Within r2SCAN+D3(BJ), a sheet of RhSbS3 (P21/m) (1 layer) is found to have a VBM depth below vacuum of 5.18 eV.
BaMoO4(001) (#11) (film thickness 7.5 Å) was studied in r²SCAN, where its VBM depth below vacuum equals 6.12 eV.
An ultrathin sheet of MgI2 (#166) (2-layer) was studied in HSE06+D3, where its VBM depth below vacuum equals 7.07 eV.
Bi2Ge2O7(110) (#12) (film thickness 5.7 Å) was studied in GGA-PBEsol, where its VBM depth below vacuum equals 6.56 eV.
Within HSE, the (001) surface of HgP2 (P43212) (9.8 Å film) is found to have a VBM depth below vacuum of 5.10 eV.
Within GGA-PBEsol, Sr4O3F2(001) (#12) (film thickness 15.3 Å) is found to have a VBM depth below vacuum of 4.73 eV.
A sheet of CoI3 (C2/m) (1 layer) was studied in revTPSS, where its VBM depth below vacuum equals 5.51 eV.
Within r²SCAN, CdSnCl6(10-10) (#148) (film thickness 9.0 Å) is found to have a VBM depth below vacuum of 7.75 eV.
CaZn2Bi2(11-20) (#164) (film thickness 9.1 Å) was studied in GGA-PBEsol, where its VBM depth below vacuum equals 3.79 eV.
Within GGA-PBEsol, SiSn(100) (#53) (H-terminated 6.3 Å slab) is found to have a VBM depth below vacuum of 4.67 eV.
An ultrathin sheet of SiAs2 was studied in PBEsol+D3, where its VBM depth below vacuum equals 5.37 eV.
Within r2SCAN+D3(BJ)-ATM, an ultrathin sheet of Sn5S8Se2 (#12) (2-layer) is found to have a VBM depth below vacuum of 6.52 eV.
RbInP(010) (#12) (film thickness 4.2 Å) was studied in r²SCAN, where its VBM depth below vacuum equals 2.19 eV.
KGeTe3(001) (#2) (film thickness 13.0 Å) was studied in N12, where its VBM depth below vacuum equals 3.54 eV.
K2Cd3SnP4(010) (#8) (film thickness 8.6 Å) was studied in BEEF-vdW, where its VBM depth below vacuum equals 4.44 eV.
Mg2CdTe3(010) (#9) (film thickness 20.5 Å) was studied in LDA, where its VBM depth below vacuum equals 5.85 eV.
A scandium substitutional on neptunium in a sheet of NpSeO5 (on 1 of 4 sublattice sites) was studied in HSE, where its VBM depth below vacuum equals 8.57 eV.
A sheet of C2N2H5Cl (Cmc21) (2 layers) was studied in HSE06+D3 (remark: doubtful), where its VBM depth below vacuum equals 8.35 eV.
A sheet of Pt3Se4Te2 was studied in HSE (remark: doubtful), where its VBM depth below vacuum equals 5.22 eV.
Within HSEsol, a (010)-oriented film of Ga3Al2NP4 (approximately 8 Å thick, indexed in the unit cell of the ordered structure) is found to have a VBM depth below vacuum of 6.11 eV.
The (110) surface of BaAs2Te2Se6 (P-1) (4.3 Å film) was studied in GGA-PBEsol, where its VBM depth below vacuum equals 4.68 eV.
Within r²SCAN, a (010)-oriented film of ScBiS2 (approximately 7 Å in thickness, {11-20}-oriented with respect to the parent hexagonal axes) is found to have a VBM depth below vacuum of 4.12 eV.
Within r2SCAN+rVV10, an ultrathin sheet of Mg2BrI3 (#6) (3-layer) is found to have a VBM depth below vacuum of 6.65 eV.
Within r²SCAN, Rb2CaZn2Se4(010) (#12) (film thickness 8.2 Å) is found to have a VBM depth below vacuum of 4.24 eV.